First-principles data

PBEsol gives La2CdSnO6 [P4/mmm, #123] a volume per atom of 14.2 Å^3/atom. SevenNet-l3i5 (machine-learned potential) gives NbW [I41/amd, #141] (biaxially strained by -3% in the (110) plane, cell otherwise fixed) a strain energy per atom of 56.42 meV/atom and a mean in-plane normal stress in the tension-positive convention of -19.20 GPa.